Simulation summary

When Li6S2Se in I4/mmm (-1.5% biaxial strain in the (001) plane) is calculated with optB88-vdW, the elastic strain energy is 2.290 meV/atom and the direction-averaged in-plane stress σ_ip (positive for tension) is -1.394 GPa. We ran MEAM (force field) on rocksalt AlN (-0.5% biaxial strain in the (001) plane) and found that its elastic strain energy is 0.723 meV/atom and its direction-averaged in-plane stress σ_ip (positive for tension) is -2.743 GPa. We ran PET-OMat-S (machine-learned potential) on IrSnTe in P2_1/c (-3% biaxial strain in the (001) plane) and found that its elastic strain energy is 31.86 meV/atom and its direction-averaged in-plane stress σ_ip (positive for tension) is -7.566 GPa. When InAu2Sb in R-3m (+2.4% uniaxial strain along [1-100]) is calculated with mBEEF (remark: doubtful), the elastic strain energy is 1.483 meV/atom. When BaCaAg2As2 in P-3m1 (-1% biaxial strain in the (11-20) plane) is calculated with PET-MAD-S 1.6 (machine-learned potential), the elastic strain energy is 1.651 meV/atom and the direction-averaged in-plane stress σ_ip (positive for tension) is -1.062 GPa. When PdSe2 in Pbca (+2% uniaxial strain along [100]) is calculated with PBEsol, the elastic strain energy is 0.645 meV/atom and the σ_uniaxial (tensile > 0) is 0.817 GPa. When Ag2HgSnS4 in I-42m (+1% uniaxial strain along [001], other dimensions held) is calculated with vdW-DF2, the elastic strain energy is 0.376 meV/atom and the σ_uniaxial (tensile > 0) is 0.503 GPa. When beta-GaS in P63/mmc (+2.25% shear strain between [1-100] and [11-20]) is calculated with rVV10, the elastic strain energy is 1.368 meV/atom and the shear stress σ_s is 0.877 GPa. When BeZnS2 in R3m (-1.6% biaxial strain in the (0001) plane) is calculated with MS2, the elastic strain energy is 6.318 meV/atom and the direction-averaged in-plane stress σ_ip (positive for tension) is -3.361 GPa. When monoclinic MgWO4 (+1.12% shear strain between [100] and [010]) is calculated with PET-OMat-S+D3(BJ) (machine-learned potential), the elastic strain energy is 0.284 meV/atom and the shear stress σ_s is 0.721 GPa. We ran PBEsol on Na2HgSe2 in I4/mmm (+0.8% biaxial strain in the (001) plane) and found that its elastic strain energy is 0.575 meV/atom and its direction-averaged in-plane stress σ_ip (positive for tension) is 0.388 GPa. We ran r2SCAN on KGaSnS4 in I-4 (-1.5% biaxial strain in the (001) plane) and found that its elastic strain energy is 1.749 meV/atom and its direction-averaged in-plane stress σ_ip (positive for tension) is -0.655 GPa. We ran PBEsol on Ag3AsSe4 in P-43m (-2.4% biaxial strain in the (111) plane, other dimensions held) and found that its elastic strain energy is 12.02 meV/atom and its direction-averaged in-plane stress σ_ip (positive for tension) is -3.368 GPa. We ran r2SCAN on K2LaYO4 in P2/m (+1.12% shear strain between [010] and [001]) and found that its elastic strain energy is 0.226 meV/atom and its shear stress σ_s is 0.373 GPa. When Mg3CdTe4 in P-43m (-1.5% uniaxial strain along [111], other dimensions held) is calculated with PBEsol, the elastic strain energy is 1.510 meV/atom and the σ_uniaxial (tensile > 0) is -0.913 GPa. We ran MACE-MPA-0 (machine-learned potential) on Ba3Lu2O7 in I4/mmm (+2% biaxial strain in the (110) plane) and found that its elastic strain energy is 5.800 meV/atom and its direction-averaged in-plane stress σ_ip (positive for tension) is 2.610 GPa. When LiC2O2 in C2/m (+2% biaxial strain in the (010) plane) is calculated with mBEEF, the elastic strain energy is 1.607 meV/atom and the direction-averaged in-plane stress σ_ip (positive for tension) is 2.128 GPa. When PbSnSSe in R3m (+0.8% uniaxial strain along [1-100]) is calculated with LDA, the elastic strain energy is 0.304 meV/atom and the σ_uniaxial (tensile > 0) is 0.496 GPa. When Si7C in P-4m2 (+1% biaxial strain in the (001) plane) is calculated with r2SCAN, the elastic strain energy is 2.242 meV/atom and the direction-averaged in-plane stress σ_ip (positive for tension) is 2.045 GPa. When W2SeS2Te in Cm (-0.5% uniaxial strain along [001]) is calculated with rVV10, the elastic strain energy is 0.283 meV/atom and the σ_uniaxial (tensile > 0) is -0.854 GPa. When Ca3SiO in Imma (+1% biaxial strain in the (001) plane) is calculated with PBEsol, the elastic strain energy is 1.778 meV/atom and the direction-averaged in-plane stress σ_ip (positive for tension) is 1.394 GPa. We ran SevenNet-0 (machine-learned potential) on PdCo8 in I4/mmm (+2% biaxial strain in the (001) plane) and found that its elastic strain energy is 4.504 meV/atom and its direction-averaged in-plane stress σ_ip (positive for tension) is 3.060 GPa. When beta-Ga2O3 in C2/m (-1.5% biaxial strain in the (010) plane) is calculated with vdW-DF-cx, the elastic strain energy is 4.952 meV/atom and the direction-averaged in-plane stress σ_ip (positive for tension) is -4.975 GPa. We ran PBEsol on Mg3ZnSeTe3 in Cm (+1.5% biaxial strain in the (100) plane, other dimensions held) and found that its elastic strain energy is 3.884 meV/atom and its direction-averaged in-plane stress σ_ip (positive for tension) is 1.335 GPa. We ran SCAN+rVV10 on ZrSe3 in P2_1/m (+3% biaxial strain in the (001) plane) and found that its elastic strain energy is 14.98 meV/atom and its direction-averaged in-plane stress σ_ip (positive for tension) is 3.272 GPa. When NaY2AgSe4 in P2/m (-1% uniaxial strain along [010]) is calculated with PBEsol, the elastic strain energy is 0.611 meV/atom and the σ_uniaxial (tensile > 0) is -0.823 GPa. When rocksalt NaBr (+2.25% shear strain between [110] and [001]) is calculated with LDA, the elastic strain energy is 0.422 meV/atom and the shear stress σ_s is 0.245 GPa. We ran r2SCAN on Ag2ScInS4 in I-4 (+1.2% shear strain between [001] and [100]) and found that its elastic strain energy is 0.174 meV/atom and its shear stress σ_s is 0.194 GPa. We ran mBEEF on HfAg5 in P4/mmm (+2% biaxial strain in the (001) plane) (remark: doubtful) and found that its elastic strain energy is 3.667 meV/atom. When CsRbH4N2 in Pm (-1.5% biaxial strain in the (001) plane) is calculated with PET-MAD-S 1.6+D3(BJ) (machine-learned potential), the elastic strain energy is 0.551 meV/atom and the direction-averaged in-plane stress σ_ip (positive for tension) is -0.358 GPa. When GeSb4Se7 in P-3m1 (+4.5% shear strain between [1-100] and [0001]) is calculated with rVV10, the elastic strain energy is 5.221 meV/atom and the shear stress σ_s is 1.377 GPa. We ran PET-MAD-S 1.6 (machine-learned potential) on zircon LuVO4 (-1% uniaxial strain along [110]) and found that its elastic strain energy is 0.266 meV/atom and its σ_uniaxial (tensile > 0) is -0.682 GPa.